DFT results

With DFT (r2SCAN), we obtain for NbPd2 (Immm) an average volume per atom of 15.6 A^3/atom.

Calculations on TaAu (Cmmm) with PET-OMat-S (machine-learned potential) yield an average volume per atom of 17.6 A^3/atom.

With PET-OMAD-S (machine-learned potential), we obtain for Hg₃Zn₅S₅Se₃ (P3m1) (+1.2% biaxial strain in the (0001) plane) an average volume per atom of 22.9 A^3/atom.

With DFT (LDA), we obtain for CdAs₂ (I4₁22) (-1.5% uniaxial strain along [110]) a lowest zone-center optical phonon frequency (negative if imaginary) of 48.45 cm⁻¹.

Calculations on BeCdSe₂ (Pmn2₁) with hybrid DFT (HSE06) yield a calculated bandgap of 2.39 eV.

Calculations on La₂CuAuZn₄SnGe (Amm2) with r²SCAN+D3(BJ) yield a ΔHf of -0.55 eV per atom.

With DFT (r2SCAN), we obtain for famatinite Cu₃SbS₄ (I-42m) (+2.4% biaxial strain in the (100) plane, other dimensions held) a lowest zone-center optical phonon frequency (negative if imaginary) of 75.38 cm⁻¹.

With DFT (LDA), we obtain for In₂GaN₃ (I-4m2) a ΔHf of -0.36 eV per atom.

Calculations on Ti₂Ag₃ (C2/m) with r²SCAN+rVV10 yield a magnetic moment per atom of 0.63 μB/atom.

Calculations on Zn3Al (C2/m) (+2% biaxial strain in the (010) plane) with hybrid DFT (HSE06) (remark: doubtful) yield a mean magnitude of the group velocity on the Fermi surface of 14.08 10⁵ m/s.

With rSCAN, we obtain for TaMoAu (Cmmm) (remark: doubtful: it includes the strain energy of another functional's geometry) a mixing energy relative to Ta₂Au and Mo₂Au in the Fmmm structure of -91.11 meV/atom.

Calculations on Rb₂NaIrO₆ (Fm-3m) with evGW0@PBEsol yield a threshold energy for strong absorption (10 per micrometer) of 2.667 eV, an optical reflectance for 589 nm light of 26.36 %, a n(589 nm) of 3.109, an optical extinction coefficient at a wavelength of 589 nm of 0.059, a n(193 nm) of 1.459 and an optical extinction coefficient at a wavelength of 193 nm of 0.001.